Computed values

According to MN12-SX, KLiBe2Sb2 in P-3m1 has a calculated electronic band gap of 1.54 eV.
According to OFR2, Ti2V2GeSi in P4mm has a calculated electronic band gap of 0.00 eV.
According to HSE06 hybrid DFT, PtMoTe4 in P-6m2 has a calculated electronic band gap of 0.00 eV.
According to HSE06 hybrid DFT, CuAuGa2S4 in I-4 (on the lattice of CuAuAl2S4) has a calculated electronic band gap of 1.69 eV.
At the r2SCAN+SOC level, Rb2NbCl6 in Fm-3m shows a calculated electronic band gap of 0.00 eV.
According to DFT (PBEsol), K2NaP in F-43m has a calculated electronic band gap of 0.97 eV.
At the HSE06 hybrid DFT level, ZnNi5V4O16 in C2/m shows a calculated electronic band gap of 3.77 eV.
At the HSE06 hybrid DFT level, ScTi3N4 in Pm-3m (on the lattice of ScHf3N4) shows a calculated electronic band gap of 0.00 eV.
At the HSE06 hybrid DFT level, InGaAl2P4 in Amm2 (+0.5% biaxial strain in the (001) plane) shows a calculated electronic band gap of 2.20 eV.
At the HSE06+D3(BJ) level, HfTiSe4 in P2/m shows a calculated electronic band gap of 0.20 eV.
At the DFT-LDA level, CV2 in P-3m1 (+3% uniaxial strain along [0001], other dimensions held) shows a calculated electronic band gap of 0.00 eV. In the lab, unstrained VC0.5 (alloy, orthorhombic, Pbcn) shows a band gap of 0 eV (a metal, no gap).
According to HISS+SOC, Hf3ZnN in Pm-3m has a calculated electronic band gap of 0.00 eV.
At the HISS level, Ga4NP2Sb in P3m1 shows a calculated electronic band gap of 0.00 eV.
At the r2SCAN meta-GGA level, CaZn2GaSi in I-4m2 shows a calculated electronic band gap of 0.00 eV.
According to r2SCAN meta-GGA, BaInGe in Pnma has a calculated electronic band gap of 0.00 eV.
At the DFT (PBEsol) level, ZrMo3Ge2 in I4mm shows a calculated electronic band gap of 0.00 eV.
According to rVV10, Hf3MoSSe5Te2 in Pm has a calculated electronic band gap of 0.00 eV.
According to evGW0@r2SCAN, cesium hexafluoroiodate(V) in R-3 (+2% biaxial strain in the (10-10) plane) has a calculated electronic band gap of 7.44 eV.
According to r2SCANh, Ga2SeS in P1 has a calculated electronic band gap of 2.24 eV.
According to LDA (VWN), RuPt7 in Fm-3m has a calculated electronic band gap of 0.00 eV.
At the HISS level, Pb2C in I-4m2 shows a calculated electronic band gap of 0.00 eV.
At the DFT-LDA level, Ba2ZrFeO6 in Fm-3m shows a calculated electronic band gap of 0.00 eV.
At the HSE12s+SOC level, BaCaAu2 in P4/mmm shows a calculated electronic band gap of 0.00 eV.
At the LAK level, HfZrH4 in P4/mmm shows a calculated electronic band gap of 0.00 eV.